{"formula": "Ni2Co3Si10", "sg": "Immm", "xc": "LDA", "density of electronic states g(E) within roughly 0.4 eV on either side of the Fermi level [states/eV per atom]": 0.212}
{"formula": "Nb2Ti5N7", "sg": "C2/m", "xc": "r²SCAN", "density of electronic states g(E) within roughly 0.4 eV on either side of the Fermi level [states/eV per atom]": 0.427}
{"formula": "Mn2Nb", "sg": "P63/mmc", "case": "no spin", "xc": "PBE", "density of electronic states g(E) within roughly 0.4 eV on either side of the Fermi level [states/eV per atom]": 1.492, "total energy relative to the ferromagnetically initialized calculation [meV per Mn atom]": 0.81}
{"formula": "Hf3Si4C3Ge4", "sg": "R3m", "xc": "r2SCAN+rVV10", "density of electronic states g(E) within roughly 0.4 eV on either side of the Fermi level [states/eV per atom]": 0.377}